Calculated properties

When the sixth transition state in the aqueous cleavage of the Si-N bond of Si(NH2)2F-NHSiH3 (a cluster model of silicon nitride) by H3PO4 (4 further explicit waters, etchant at 1 mol/L, associative path; at this point: Si-N breaks) is calculated with B3LYP-D4/C-PCM, the distance between the central Si and the leaving N is 2.975 Å and the imaginary frequency (absolute value) is 63 cm⁻¹. We ran HSE06-D3(BJ) on r2SCAN+rVV10 geometries on a parallel bilayer of WSe2 midway between AbA BcB and AbA CaC stacking (at +1% biaxial strain, sites lettered from the bottom, anions in capitals) (remark: not checked against measurements; sensitive to the layer spacing, which this method didn't relax) and found that its energy measured from that of the AbA BcB registry is 30.34 meV per unit cell. We ran RPBE ΔSCF on r2SCAN+rVV10 geometries on a Cl atom (in Cl3Ti; bonded to Ti, and to 2 Ru of the surface) of the adsorbed product of the step TiCl4 → TiCl3* + Cl* on adsorbate-free Ru (0001) facet (coverage = 0.99/nm2) (remark: its lab check passed, but had no case like this; the product may have lower forms) and found that its Cl 2p3/2 core-electron binding energy (CEBE) from EF on a scale anchored to one measured line is 199.15 eV. We ran ωB97M-V//ωB97X-D3(BJ) on gaseous Mo(C2H4)(CO)2 (name: dicarbonyl(ethylene)molybdenum) and found that its Mo-centred 4d character of the orbital holding the additional electron in the structurally relaxed anion is 54 %, its C-centred 2p character of the orbital holding the additional electron in the structurally relaxed anion is 26 %, its O-centred 2p character of the orbital holding the additional electron in the structurally relaxed anion is 9 %, its weight of the relaxed anion's excess-electron orbital outside the span of the occupied free-atom shells is 5 % and its excess-electron orbital RMS radius (optimised anion) is 1.9 Å. When off-center F on the Si site in TiSi₂ in Cmcm, no. 63 (Si 4c site with nearest-neighbor Si at 2.38 Å) is calculated with RPBE (remark: not checked against measurements), the formation energy relative to the most stable F site in the extreme Ti-rich limit, where a native defect has zero formation energy is 0.00 eV, the formation energy relative to the most stable F site in the extreme Si-rich limit, where a native defect has zero formation energy is 0.72 eV and the E_f − E_f,min for F sites at mid-range chemical potentials is 0.00 eV. When Pd₅Al₃ in Pbam, no. 55 (crystal structure from r2SCAN, cell edges c, a, b in order of increasing length) is calculated with r2SCAN + Boltzmann transport with a constant mean free path (remark: this method missed its lab check), the apparent charge-carrier density from the modulus of the mean Hall constant at 295 K is 1.50 ×10²² cm⁻³ and the μH/λ at 295 K (mean free path λ in nm) is 2.38 cm²/Vs. When an O atom (bonded to 2 In, 1 Ga and 1 Zn; 2.90 Å from the defect) at an O vacancy holding two H (charge +2; as one H on metal and a hydroxyl; the missing O was bonded to 2 In, 1 Ga and 1 Zn; nearest metals Zn at 1.9 Å, In at 2.2 Å, Ga at 2.4 Å, In at 2.6 Å and Zn at 3.2 Å) in amorphous oxide with a metal composition of In:Ga:Zn = 2:1:2 is calculated with r2SCAN (remark: such values missed their lab check; a learned potential made the glass), the ¹⁷O NMR quadrupolar coupling parameter C_Q is -1.88 MHz and the asymmetry parameter η of the electric field gradient tensor is 0.31. When the reaction RuEt(CO)2* + H2 → RuH(CO)2* + C2H6 on methylated amorphous SiO2 (a model of SiOCH), with 2.8 Si-CH3 and 1.4 OH per nm², carrying the product of O-H* + RuCpEt(CO)2 → O-RuEt(CO)2* + CpH (1.45 nm² cell) is calculated with ωB97M-V//r2SCAN+rVV10 (remark: not checked against measurements; one patch of a glass that a learned potential made; the slab may have a lower form), the transition-state energy relative to the separated reactants is -0.23 eV, the reaction energy from the separated reactants to the adsorbed products is -1.20 eV, the reaction energy from the separated reactants to the separated products is -0.80 eV and the desorption energy of the gaseous by-product is 0.39 eV. We ran r2SCAN on the (112̄0) IDB* in ZnS in P6₃mc, no. 186 (after a lateral shift from the ideal structure) and found that its expansion normal to the fault plane is 0.091 Å. We ran ωB97M-V/C-PCM//B3LYP-D4 on the aqueous cleavage of the Si-C bond of Si(OH)3-CH2NH2 (a cluster model of a low-k film, as made or after a plasma) by HF (1 M etchant, 3 more waters treated explicitly, associative channel) (remark: this method missed its lab check) and found that its Gibbs free energy barrier at 25 °C (largest rise from the reactants or any preceding minimum) is 103.5 kJ mol⁻¹ and its log10 k (Eyring, per bond, k in s⁻¹, 25 °C, 1 M etchant) is -5.3. When an O atom (bonded to 1 Ta at 1.72 Å; 4.0 Å into the amorphous Ta2O5 from the electrode's outer plane) in a stack of amorphous Ta₂O₅ sandwiched between TiN(001) electrodes is calculated with LAK ΔSCF on r2SCAN geometries (remark: atoms' shifts narrowly missed their lab check; one small model of the interface; the oxide's binding energies are probably too high), the BE(O 1s) from the Fermi level after calibration against a single measured line is 530.24 eV. When the silyl-transfer reaction CuI + Si₂H₆ → Cu(SiH₃) + SiH₃I in the gas phase is calculated with ωB97X-D3(BJ), the entropy change from separated reactants to the transition state on the singlet potential energy surface at 298 K and 1 bar is -142.2 J/(mol K) and the ZPE correction to the singlet barrier height measured from the isolated reactants is 4.2 kJ mol⁻¹.